Relaxed structures from a DFT study of CoH(PF3) adsorbed on Co/Si-terminated CoSi2(110)

They can include metastable forms and reference structures, such as a clean host or a free molecule. Learned potentials proposed many of the starting structures, and made any amorphous part.

A slab (Co31F3HPSi60), relaxed in rev-vdW-DF2 with the first 54 atoms held:
96
Lattice="11.3475 0 0 -3.7825 10.6985 0 0 0 25" pbc="T T F"
Co 0 0 6
Si 6.935 0.446 6
Si 9.456 1.337 6
Co 5.043 1.783 6
Si 0.63 2.229 6
Si 3.152 3.12 6
Co -1.261 3.566 6
Si 5.674 4.012 6
Si 8.195 4.904 6
Co 3.783 5.349 6
Si -0.63 5.795 6
Si 1.891 6.687 6
Co -2.522 7.132 6
Si 4.413 7.578 6
Si 6.935 8.47 6
Co 2.522 8.915 6
Si -1.891 9.361 6
Si 0.63 10.253 6
Si 1.261 0.446 7.891
Co 8.195 0.892 7.891
Si 3.783 1.337 7.891
Si 6.304 2.229 7.891
Co 1.891 2.675 7.891
Si 8.826 3.12 7.891
Si 0 4.012 7.891
Co 6.935 4.458 7.891
Si 2.522 4.904 7.891
Si 5.043 5.795 7.891
Co 0.63 6.241 7.891
Si 7.565 6.687 7.891
Si -1.261 7.578 7.891
Co 5.674 8.024 7.891
Si 1.261 8.47 7.891
Si 3.782 9.361 7.891
Co -0.63 9.807 7.891
Si 6.304 10.253 7.891
Co 0 0 9.783
Si 6.935 0.446 9.783
Si 9.456 1.337 9.783
Co 5.043 1.783 9.783
Si 0.63 2.229 9.783
Si 3.152 3.12 9.783
Co -1.261 3.566 9.783
Si 5.674 4.012 9.783
Si 8.195 4.904 9.783
Co 3.783 5.349 9.783
Si -0.63 5.795 9.783
Si 1.891 6.687 9.783
Co -2.522 7.132 9.783
Si 4.413 7.578 9.783
Si 6.935 8.47 9.783
Co 2.522 8.915 9.783
Si -1.891 9.361 9.783
Si 0.63 10.253 9.783
Co 1.908 2.683 11.603
Si 4.985 5.785 11.622
Co 0.625 6.247 11.619
Si 7.616 6.694 11.614
Co -0.645 9.792 11.608
Si 1.265 0.46 11.696
Co 8.189 0.89 11.668
Si 3.783 1.32 11.699
Si 6.287 2.218 11.695
Si 8.836 3.123 11.691
Si 0.003 4.007 11.695
Si 2.512 4.909 11.692
Si -1.265 7.574 11.704
Si 1.263 8.479 11.701
Si 3.769 9.353 11.703
Si 6.312 10.284 11.678
Co 6.902 4.513 11.763
Co 5.712 7.971 11.792
Si 6.911 0.437 13.53
Si 9.472 1.348 13.525
Si 5.561 3.893 13.513
Si 8.326 4.857 13.528
Co 3.79 5.368 13.526
Si 7.047 8.624 13.487
Co 0.021 0.069 13.571
Co 5.019 1.727 13.58
Si 0.736 2.282 13.561
Si 3.095 3.098 13.567
Co -1.22 3.542 13.579
Si -0.583 5.819 13.557
Si 1.818 6.673 13.557
Co 8.766 7.101 13.564
Si 4.296 7.602 13.551
Co 2.484 8.931 13.593
Si -1.834 9.389 13.58
Si 0.53 10.206 13.567
Co 6.287 6.135 13.914
H 7.444 7.211 14.575
P 5.91 5.919 15.932
F 4.548 5.343 16.482
F 6.882 5.017 16.787
F 5.973 7.212 16.836

A slab (Co31F3HPSi60), relaxed in rev-vdW-DF2 with the first 54 atoms held:
96
Lattice="11.3475 0 0 -3.7825 10.6985 0 0 0 25" pbc="T T F"
Co 0 0 6
Si 6.935 0.446 6
Si 9.456 1.337 6
Co 5.043 1.783 6
Si 0.63 2.229 6
Si 3.152 3.12 6
Co -1.261 3.566 6
Si 5.674 4.012 6
Si 8.195 4.904 6
Co 3.783 5.349 6
Si -0.63 5.795 6
Si 1.891 6.687 6
Co -2.522 7.132 6
Si 4.413 7.578 6
Si 6.935 8.47 6
Co 2.522 8.915 6
Si -1.891 9.361 6
Si 0.63 10.253 6
Si 1.261 0.446 7.891
Co 8.195 0.892 7.891
Si 3.783 1.337 7.891
Si 6.304 2.229 7.891
Co 1.891 2.675 7.891
Si 8.826 3.12 7.891
Si 0 4.012 7.891
Co 6.935 4.458 7.891
Si 2.522 4.904 7.891
Si 5.043 5.795 7.891
Co 0.63 6.241 7.891
Si 7.565 6.687 7.891
Si -1.261 7.578 7.891
Co 5.674 8.024 7.891
Si 1.261 8.47 7.891
Si 3.782 9.361 7.891
Co -0.63 9.807 7.891
Si 6.304 10.253 7.891
Co 0 0 9.783
Si 6.935 0.446 9.783
Si 9.456 1.337 9.783
Co 5.043 1.783 9.783
Si 0.63 2.229 9.783
Si 3.152 3.12 9.783
Co -1.261 3.566 9.783
Si 5.674 4.012 9.783
Si 8.195 4.904 9.783
Co 3.783 5.349 9.783
Si -0.63 5.795 9.783
Si 1.891 6.687 9.783
Co -2.522 7.132 9.783
Si 4.413 7.578 9.783
Si 6.935 8.47 9.783
Co 2.522 8.915 9.783
Si -1.891 9.361 9.783
Si 0.63 10.253 9.783
Co 1.874 2.666 11.603
Co 0.645 6.256 11.608
Si 3.731 9.354 11.614
Co -0.625 9.801 11.619
Si 6.361 10.263 11.622
Si 1.27 0.44 11.692
Si 3.779 1.342 11.695
Si 6.293 2.227 11.692
Si 8.843 3.13 11.696
Si -0.001 4.029 11.699
Co 6.941 4.459 11.668
Si 2.517 4.889 11.696
Si 5.035 5.763 11.678
Si 7.579 6.694 11.703
Si -1.263 7.569 11.701
Si 1.264 8.473 11.703
Co 8.228 0.836 11.764
Co 5.636 8.077 11.792
Si 6.803 0.492 13.527
Si 9.567 1.456 13.515
Si 5.659 4.001 13.525
Si 8.218 4.912 13.53
Si 4.298 7.422 13.485
Co 7.556 10.68 13.526
Co 5.002 1.808 13.579
Si 0.687 2.251 13.567
Si 3.046 3.067 13.561
Co -1.238 3.622 13.58
Co 3.762 5.279 13.571
Si -0.53 5.842 13.567
Si 1.833 6.658 13.58
Co -2.484 7.116 13.593
Si 7.053 8.447 13.55
Co 2.58 8.945 13.562
Si -1.818 9.374 13.557
Si 0.582 10.229 13.557
Co 5.058 9.91 13.914
H 3.902 8.836 14.573
P 5.43 10.114 15.933
F 10.561 0.015 16.491
F 8.22 0.289 16.794
F 5.392 8.812 16.824

A slab (Co31F3HPSi60), relaxed in rev-vdW-DF2 with the first 54 atoms held:
96
Lattice="11.3475 0 0 -3.7825 10.6985 0 0 0 25" pbc="T T F"
Co 0 0 6
Si 6.935 0.446 6
Si 9.456 1.337 6
Co 5.043 1.783 6
Si 0.63 2.229 6
Si 3.152 3.12 6
Co -1.261 3.566 6
Si 5.674 4.012 6
Si 8.195 4.904 6
Co 3.783 5.349 6
Si -0.63 5.795 6
Si 1.891 6.687 6
Co -2.522 7.132 6
Si 4.413 7.578 6
Si 6.935 8.47 6
Co 2.522 8.915 6
Si -1.891 9.361 6
Si 0.63 10.253 6
Si 1.261 0.446 7.891
Co 8.195 0.892 7.891
Si 3.783 1.337 7.891
Si 6.304 2.229 7.891
Co 1.891 2.675 7.891
Si 8.826 3.12 7.891
Si 0 4.012 7.891
Co 6.935 4.458 7.891
Si 2.522 4.904 7.891
Si 5.043 5.795 7.891
Co 0.63 6.241 7.891
Si 7.565 6.687 7.891
Si -1.261 7.578 7.891
Co 5.674 8.024 7.891
Si 1.261 8.47 7.891
Si 3.782 9.361 7.891
Co -0.63 9.807 7.891
Si 6.304 10.253 7.891
Co 0 0 9.783
Si 6.935 0.446 9.783
Si 9.456 1.337 9.783
Co 5.043 1.783 9.783
Si 0.63 2.229 9.783
Si 3.152 3.12 9.783
Co -1.261 3.566 9.783
Si 5.674 4.012 9.783
Si 8.195 4.904 9.783
Co 3.783 5.349 9.783
Si -0.63 5.795 9.783
Si 1.891 6.687 9.783
Co -2.522 7.132 9.783
Si 4.413 7.578 9.783
Si 6.935 8.47 9.783
Co 2.522 8.915 9.783
Si -1.891 9.361 9.783
Si 0.63 10.253 9.783
Co 8.208 0.89 11.601
Si -0.067 3.994 11.63
Co 6.933 4.463 11.615
Si 2.582 4.921 11.619
Co 5.656 8.023 11.601
Co -0.63 9.806 11.647
Si 1.251 0.437 11.705
Si 3.797 1.332 11.695
Si 6.311 2.225 11.696
Si 8.804 3.115 11.682
Si 5.051 5.799 11.694
Si 7.558 6.698 11.701
Si -1.272 7.582 11.706
Si 1.268 8.472 11.702
Si 3.775 9.369 11.702
Si 6.31 10.243 11.704
Co 1.864 2.736 11.782
Co 0.653 6.169 11.776
Si 0.477 2.133 13.508
Si 3.334 3.138 13.467
Co 10.062 3.552 13.514
Co 3.777 5.345 13.535
Si -0.83 5.786 13.506
Si 2.037 6.79 13.506
Si -1.868 9.375 13.547
Si 0.617 10.252 13.544
Si 7.046 0.483 13.567
Si 9.397 1.286 13.578
Co 5.095 1.754 13.573
Si 5.755 4.027 13.576
Si 8.111 4.901 13.584
Co 8.762 7.185 13.579
Si 4.47 7.621 13.578
Si 6.805 8.428 13.575
Co 2.528 8.976 13.577
Co 7.557 10.633 13.584
Co 1.234 4.481 13.947
H 0.396 5.556 14.755
P 1.581 3.956 15.916
F 2.234 2.602 16.398
F 2.461 4.936 16.781
F 0.314 3.921 16.853
